LiCa₂Ge₃ (space group Pnnm) / r2SCAN meta-GGA / shear modulus μ: 36 GPa / modulus of elasticity in tension: 87 GPa
Mg₂Fe₂Ti₂VO₄(PO₄)₅ (space group P1) / r2SCAN+U / density: 3.17 g cm⁻³ / energy above the lowest-energy combination of other phases: 12 meV atom⁻¹
Ca₆Co₃RhO₁₂ (space group R3̄) / r2SCAN+U / E_f: -2.35 eV atom⁻¹
Ho₂Ge₂O₇ (space group Fd3̄m) / a search for hops corrected in HSE06 (with a learned potential, which alone relaxed some or all structures) / HSE06 migration barrier of interstitial Cu along the lowest-energy path: 2.089 eV
Zn₂GaPN₄ (space group Pmn2₁) / HSE06 hybrid DFT / theoretical Eg: 3.70 eV
Li₃BiTe₃ (space group R3̄), compare: mixture / BEEF-vdW / energy of formation ΔEf at the BEEF-vdW level: -0.695 eV atom⁻¹ / BEEF-vdW ensemble standard deviation of the formation energy: 0.069 eV atom⁻¹ / ensemble uncertainty of the reaction energy for formation from the competing phases: 5 meV atom⁻¹ / share of ensemble functionals that energetically favor it over the mixture of competing phases: 0.00 %
PbTi(BO₃)₂ (space group R3̄) / HSE06 hybrid DFT / theoretical Eg: 3.98 eV
SrGdBi (space group I4/mmm) / r2SCAN+rVV10 / magnetic moment per atom: 2.75 μB/atom
AgCdInS3 (space group Cm) / a search for surface states (r2SCAN+rVV10) / theoretical extension of empty surface states into the gap from the conduction band edge: 0.00 eV / theoretical in-gap extent of occupied surface states above the bulk VBM: 0.00 eV / theoretical combined extension of occupied and unoccupied surface states into the gap: 0.00 eV
BaZn5 (space group Cmcm) / r2SCAN+rVV10 / V/N: 19.3 Å^3/atom
TiMoN₂ (space group Pnma) / r2SCAN, with faces that a learned potential relaxed and DFT didn't / 5 nm particle formation energy from slabs optimized with a machine learning potential rather than DFT: -0.918 eV atom⁻¹
SnGe₂O₆ (space group P3̄1m) / r2SCAN+rVV10 / E_f: -1.90 eV atom⁻¹
ScPdSi (space group Pnma) / r2SCAN meta-GGA / magnetic moment per atom: 0.00 μB/atom
(21̄0)-oriented Ag₄Cu₄Al₈OTe₁₅ surface (space group P1) / r2SCAN meta-GGA / surface energy γ: 0.32 J m-2
MgTe (space group F-43m) / r2SCAN+rVV10 / B0: 39 GPa
(111)-oriented Be₁₅NiO₁₆ surface (space group P1) / r2SCAN meta-GGA / surface energy γ: 1.38 J m-2
ErFe₃Co₂ (space group P6/mmm) / r2SCAN meta-GGA (remark: 4f moments left out) / magnetic moment per atom: 1.81 μB/atom
Ta2Cr3Si (space group P63/mmc) / r2SCAN+rVV10 / density: 11.21 g cm⁻³ / energy above the lowest-energy combination of other phases: 9 meV atom⁻¹ / atomization energy per atom: 5.76 eV atom⁻¹ / density of states at the Fermi level: 0.31 per eV per atom
GeSiTe₃ (space group P3̄1m), neutral vacant tellurium site / r2SCAN+rVV10 / total magnetic moment change ΔM upon vacancy formation: 0.00 μ_B
Ti₄RuHg (space group P4/mmm) / DFT (PBEsol) / V/N: 16.2 Å^3/atom
Rh₃Al₅ (space group Cmmm) / r2SCAN meta-GGA / shear modulus μ: 75 GPa / modulus of elasticity in tension: 197 GPa
Bi₈NiSi₇O₂₈ (space group P1) / r2SCAN meta-GGA / V/N: 13.6 Å^3/atom
(112̄1)-oriented ZrTc₂ surface (space group P6₃/mmc) / DFT (PBEsol) / surface energy γ: 2.88 J m-2
PtGeSe (space group Pca2₁) / HSE06 hybrid DFT / theoretical direct band gap: 1.54 eV
BiSc15Mo8O48 (space group Fmm2) / r2SCANh / theoretical band-gap energy (incl. SOC): 2.39 eV / density: 4.74 g cm⁻³ / energy above the lowest-energy combination of other phases: 69 meV atom⁻¹
(001)-oriented Ag₂Se surface (space group Pnma) / r2SCAN meta-GGA / valence band maximum below the vacuum level: 5.90 eV
ZrSb (space group P213) / r2SCAN meta-GGA / density: 7.75 g cm⁻³ / energy above the lowest-energy combination of other phases: 9 meV atom⁻¹ / atomization energy per atom: 4.92 eV atom⁻¹ / density of states at the Fermi level: 0.44 per eV per atom
Zr3GeO8 (space group I-42m) / r2SCAN meta-GGA / B0: 218 GPa
(100)-oriented Ba₄In₂Te₂Se₅ surface (space group P4/mbm) / r2SCAN+rVV10 / valence band maximum below the vacuum level: 4.98 eV
(121)-oriented Ga₄SnSb₂Te surface (space group I4̄) / r2SCAN+rVV10 / surface energy γ: 0.70 J m-2
Mg₃Nb₆O₁₁ (space group P3̄m1) / DFT (PBEsol) / E_f: -2.51 eV atom⁻¹
Pd₅B (space group P2₁/c) / DFT (PBEsol) / density: 11.14 g cm⁻³ / energy above the lowest-energy combination of other phases: -2 meV atom⁻¹ / density of states at the Fermi level: 0.36 per eV per atom